Simulation summary

Compound & Symmetry & Case & Theory & Remark & Result \\
\hline
the reaction Al(N(CH3)2)3F* → Al(N(CH3)2)2F* + N(CH3)2* on Al/Ru-terminated RuAl(110) & - & - & rev-vdW-DF2 & this method puts whole depositions too far uphill & ΔE_rxn (species adsorbed separately) -0.43 eV \\
the gas-phase protolysis SiH(CH3)3 + HBr → SiBr(CH3)3 + H2 & - & - & PBE0-D3(BJ)//ωB97X-D3(BJ) & - & H(products) − H(reactants) at 298 K -99.5 kJ mol⁻¹ \\
zinc-blende aluminium arsenide & - & Al vacancy, overall spin moment 3 μB when the defect charge is 0, 2 μB when it is -1 & DD-r²SCAN & the spin is unsure; from an extrapolated curve; such barriers missed their lab check, and real ones can be far lower & classical barrier for electron capture at charge state 0 (configuration-coordinate diagram) 1.13 eV; height of the crossing point above the initial-state minimum in the configuration coordinate diagram, hole capture at q = -1 0.42 eV \\
elementary step SiCl4* → SiCl3* + Cl* on the Ni/Si-terminated NiSi(111) surface precovered by 1.3 iPr-amd nm⁻² & - & 1.54 nm² cell, iPr-amd: N,N'-diisopropylacetamidinate & harmonic transition-state theory on RPBE//rev-vdW-DF2 & DFT didn't follow the whole path; may be too fast, as any rise to the separated fragments isn't counted & log10 of the reactive sticking coefficient at 300 °C, neglecting site blocking by the layer -19.1 \\
amorphous Ga-Zn oxide (Ga:Zn = 1:2) & - & Zn atom (neighbours O at 1.99, 2.00 and 2.02 Å; H at 1.61 Å; nearest metal Zn at 2.70 Å; 1.61 Å from the defect) at interstitial H (charge -1; as H on metal; nearest metals Zn at 1.6 Å, Zn at 1.7 Å, Zn at 2.9 Å, Zn at 3.1 Å and Ga at 3.2 Å) & LAK on r²SCAN geometries & such values missed their lab check; a learned potential made the glass; usually not the lowest form at this charge & ⁶⁷Zn quadrupolar coupling constant C_Q 16.4 MHz; electric-field-gradient (EFG) asymmetry η 0.72 \\
indium gallium zinc oxide(0001) surface & No. 160 & cation-ordered R3m structure, 17.2 Å slab, relaxed in the 1×1 cell, cut between atomic planes 1.96 Å apart, with O outermost on one side and Ga and O on the other, on the side cut with O outermost, for the outermost O atom & r2SCAN meta-GGA & a lower structure may be missing; may depend on the slab's thickness & out-of-plane displacement Δz from the bulk site (positive outward) -0.22 Å; in-plane displacement from the bulk position 0.00 Å; q_Bader -1.12 e; shortest oxygen-zinc distance 1.939 Å; atomic magnetic moment 0.20 Bohr magnetons \\
Si(100)-(2×1) with the dangling bond of every dimer atom saturated by one Cl & - & surface Si atom (bonded to Cl and 2 Si, and to F of the adsorbate; 1.9 Å below the adsorbate-free surface's top heavy atom; one of 2 alike) beside reacted SF4 (split into F2S (with no bond to the surface) and 2 × F (on Si)), at a coverage of 0.85/nm² & r²SCAN on r²SCAN+rVV10 geometries & other products may be lower & Bader charge on Si in the ground state 1.33 e; QTAIM charge of Si in the presence of the core hole, including the hole's charge 0.61 e; range (max − min) of Si 2p3/2 shifts over like atoms in the initial-state approximation 0.09 eV \\
monoclinic hafnium dioxide & - & Sn–C defect pair (Sn_Hf–C_O), charge +1, spin 1/2, on the O site with 3 Hf at a mean 2.08 Å, about C1 symmetry, nucleus: C with 1 O at 1.41 Å, 1 Sn at 2.14 Å and 2 Hf at 2.31 to 2.33 Å, part of the defect and with the most spin & r²SCAN on HSE06 geometries & this charge is never the stable one; in a test radical the isotropic part was over 25% off the all-electron value & isotropic HFCC for ¹³C 158 MHz; axial component b of the carbon-13 hyperfine tensor (A∥ = a + 2b) 66.0 MHz \\